Computed values

## Si3Ge (P-4m2) with As on 4.17% of the Si sites (1.5×10²¹ cm⁻³), ordered alloy, periodic array of neutral dopants, site beside 2 Si and 2 Ge, at the undoped r2SCAN lattice, site symmetry mm2
DFT (r2SCAN) results
remark: not checked against measurements; another form is close in energy, and other methods may prefer it
Δ_SOC(EF − EC) for the undoped host with rigid bands at the same electron concentration n: 0.000 eV

## 3C-SiC (F-43m) with Sb on 3.12% of the Si sites (1.5×10²¹ cm⁻³), periodic array of neutral dopants, at the undoped r2SCAN lattice
DFT (r2SCAN) results
remark: not checked against measurements
Δ_SOC(EF − EC) for the undoped host with rigid bands at the same electron concentration n: 0.000 eV

## 1.3×10²¹ cm⁻³ B-doped SiC (polytype 4H, P63mc, Si-site dopant fraction 2.78%), periodic array of neutral dopants, site beside 4 C (hexagonal), at the undoped r2SCAN lattice, site symmetry 3m
DFT (r2SCAN) results
remark: not checked against measurements; another form is close in energy, and other methods may prefer it
spin–orbit coupling (SOC) contribution to the depth of EF below the valence band top for the pure host with rigid bands at the same hole density: 0.004 eV

## SnO2:Ta (P42/mnm, 4.17% of the Sn sublattice, [Ta] = 1.1×10²¹ cm⁻³), periodic array of neutral dopants, at the undoped r2SCAN lattice
DFT (r2SCAN) results
remark: not checked against measurements
Δ_SOC(EF − EC) for the undoped host with rigid bands at the same electron concentration n: -0.001 eV

## 3C-SiC (F-43m) with Te on 1.56% of the Si sites (7.6×10²⁰ cm⁻³), periodic array of neutral dopants, at the undoped r2SCAN lattice
DFT (r2SCAN) results
remark: not checked against measurements
Δ_SOC(EF − EC) for the undoped host with rigid bands at the same electron concentration n: 0.000 eV

## InP (F-43m) with C on 6.25% of the P sites (1.2×10²¹ cm⁻³), periodic array of neutral dopants, at the undoped r2SCAN+rVV10 lattice
DFT (r2SCAN) results
remark: not checked against measurements
spin–orbit coupling (SOC) contribution to the depth of EF below the valence band top for the pure host with rigid bands at the same hole density: 0.029 eV

## GaN (P63mc) with O on 2.78% of the N sites (1.2×10²¹ cm⁻³), periodic array of neutral dopants, at the undoped r2SCAN lattice
DFT (r2SCAN) results
remark: not checked against measurements
Δ_SOC(EF − EC) for the undoped host with rigid bands at the same electron concentration n: 0.000 eV

## monoclinic β-Ga2O3 (C2/m) with 2.5% of the Ga atoms replaced by Nb (9.5×10²⁰ cm⁻³), periodic array of neutral dopants, site beside 6 O, at the undoped r2SCAN lattice, site symmetry m
DFT (r2SCAN) results
remark: not checked against measurements; dopant states pin the Fermi level, so the carrier count is an estimate
Δ_SOC(EF − EC) for the undoped host with rigid bands at the same electron concentration n: 0.000 eV

## 3C polytype of SiC (F-43m) in which tellurium substitutes for 0.926% of the carbon atoms (4.5×10²⁰ dopants per cm³), periodic array of neutral dopants, at the undoped r2SCAN lattice
DFT (r2SCAN) results
remark: not checked against measurements
Δ_SOC(EF − EC) for the undoped host with rigid bands at the same electron concentration n: 0.000 eV

## Ge (Fd-3m) with Te on 3.12% of the Ge sites (1.4×10²¹ cm⁻³), periodic array of neutral dopants, at the undoped r2SCAN lattice, conduction band edge taken at L
DFT (r2SCAN) results
remark: not checked against measurements
Δ_SOC(EF − EC) for the undoped host with rigid bands at the same electron concentration n: 0.000 eV

## Tl-doped Si (Fd-3m, 3.12 at.% substitutional Tl, 1.5×10²¹ cm⁻³), periodic array of neutral dopants, at the undoped r2SCAN lattice
DFT (r2SCAN) results
remark: not checked against measurements
spin–orbit coupling (SOC) contribution to the depth of EF below the valence band top for the pure host with rigid bands at the same hole density: 0.015 eV

## hexagonal 2H-WS2 (P63/mmc) with W sites 3.12% occupied by Nb (5.7×10²⁰ dopants/cm³), bulk layered crystal, periodic array of neutral dopants, at the undoped r2SCAN+rVV10 lattice
r²SCAN on r²SCAN+rVV10 geometries results
remark: not checked against measurements
spin–orbit coupling (SOC) contribution to the depth of EF below the valence band top for the pure host with rigid bands at the same hole density: -0.001 eV

## β-Ga2O3 (C2/m) with Si on 2.5% of the Ga sites (9.5×10²⁰ cm⁻³), periodic array of neutral dopants, site beside 4 O, at the undoped r2SCAN lattice
DFT (r2SCAN) results
remark: not checked against measurements
Δ_SOC(EF − EC) for the undoped host with rigid bands at the same electron concentration n: 0.000 eV

## 4H-SiC (P63mc) with As on 6.25% of the Si sites (3.0×10²¹ cm⁻³), periodic array of neutral dopants, site beside 4 C (quasi-cubic), at the undoped r2SCAN lattice, site symmetry 3m
DFT (r2SCAN) results
remark: not checked against measurements; another form is close in energy, and other methods may prefer it
Δ_SOC(EF − EC) for the undoped host with rigid bands at the same electron concentration n: 0.000 eV

## diamond-structure Ge (Fd-3m) in which P replaces 0.463% of the atoms (N_P = 2.0×10²⁰ cm⁻³), periodic array of neutral dopants, at the undoped r2SCAN lattice, conduction band edge taken at L
DFT (r2SCAN) results
remark: not checked against measurements
Δ_SOC(EF − EC) for the undoped host with rigid bands at the same electron concentration n: 0.000 eV

## hexagonal 2H-WSe2 (P63/mmc) with W sites 2% occupied by Nb (3.2×10²⁰ dopants/cm³), bulk layered crystal, periodic array of neutral dopants, at the undoped r2SCAN+rVV10 lattice
r²SCAN on r²SCAN+rVV10 geometries results
remark: not checked against measurements
spin–orbit coupling (SOC) contribution to the depth of EF below the valence band top for the pure host with rigid bands at the same hole density: -0.033 eV